DFT results

At the DFT (r2SCAN) level, Li2Zn3Ge6O16 (P21, #4) shows a flatness of the Wulff construction of 1.07, a relative area of the most exposed facet family in the Wulff construction of 27 %, a mean surface energy of the equilibrium morphology of 1.108 J m-2 and a formation energy E_f of 5 nm NPs of -1.776 eV/atom.
At the r2SCAN+rVV10 level, ZnAlAsSe (R3m, #160) shows a flatness of the Wulff construction of 1, a mean surface energy of the equilibrium morphology of 0.78 J m-2 and a Wulff crystal sphericity of 0.90.